Within PET-OMAD-S (machine-learned potential), ordered InSbSe0.5Te2.5 (Cm) is found to have a bulk modulus B0 of 35 GPa.

CsLiOS (P3m1) was studied in GW (G0W0@PBEsol), where its calculated bandgap equals 2.44 eV.

Within PBE, AgCoCu2 (P6/mmm) is found to have a heat of formation of 0.54 eV atom⁻¹.

Within PBE, SiC (P3m1) (-1.5% biaxial strain in the (0001) plane) is found to have an εzz (z normal to the (0001) plane) of 0.294 %.

Cd3PSb (Pmm2) (+1% biaxial strain in the (001) plane) was studied in PBEsol, where its mean atomic volume equals 26.4 A^3/atom.

Within PBEsol, MoO7Sr3Ti (I4mm) (+1.6% [100] uniaxial strain) is found to have an electronic density of states near the Fermi level (within about 0.4 eV) of 0.230 states/eV per atom, an elastic strain energy of 2.663 meV per atom and a uniaxial tensile stress (negative in compression) of 4.237 GPa.

Within GFN1-xTB (tight binding), Ga3PAs2 (Imm2) (remark: without LO-TO splitting) is found to have a maximum zone-center phonon frequency (no LO-TO splitting) of 308 cm⁻¹.

Al2Ga4P5Sb (Cm) was studied in MACE-MPA-0 (machine-learned potential), where its min. optical phonon freq. at Γ (imag. as negative) equals 56.43 cm⁻¹.